Computed values

[r²SCAN+rVV10] a-SiO₂ capped with 2.1 trimethylsiloxy and 2.1 OH groups per nm², O atom (in C5H10O2; bonded to C, and to Si of the surface) of reacted tBuCOOH (turned into C6H13O2 (with CH3 from the slab, on Si)), coverage 0.69 per nm² (remark: one small patch, and a learned potential made the glass; the surface is metastable, as it has a lower form; other products may be lower): O–C bond length = 1.42 Å, interatomic distance of the O-Si bond (adsorbate to substrate) = 1.64 Å, z − z(top heavy atom of the adsorbate-free surface) = -0.6 Å